Calculated properties

Within SevenNet-0 (machine-learned potential), a neutral Zn vacancy (V_Zn) in ZnS (I-4m2) (under -1% of biaxial strain in the (001) plane, 32-atom cell, S-rich) is found to have a formation energy of 1.56 eV. Neutral Li in an interstitial position (Li_i) in cubic Mg2Ge (24-atom cell, Mg-rich) was studied in PBE+D3(BJ) (remark: doubtful: it includes the strain energy of another functional's geometry), where its formation energy equals -0.10 eV. Within DFT (LDA), a neutral Sc vacancy in Sc2Sn2O7 (Fd-3m) (44-atom cell, from the pure elements) (remark: doubtful: it includes the strain energy of another functional's geometry) is found to have a formation energy of 14.05 eV. Within DFT (PBEsol), a neutral In vacancy (7-fold site) in Pt3In7 (Im-3m) (40-atom cell, In-rich) is found to have a formation energy of 1.75 eV.